trigonal SnGe₃ (tin germanide) [No. 156] | PET-MAD-S 1.6 (machine-learned potential) | wavenumber of the lowest-lying optical phonon at the Brillouin zone centre (negative if imaginary): 39.51 cm⁻¹
NaCl-type scandium arsenide | SevenNet-0 (machine-learned potential) (remark: without LO-TO splitting) | maximum zone-center phonon frequency (no LO-TO splitting): 154 cm⁻¹